DFT results

At the r2SCAN+SOC level, Ru₂CuAl₃ intermetallic (No. 129) shows a density of states within about 0.4 eV of the Fermi level of 0.315 states/eV per atom.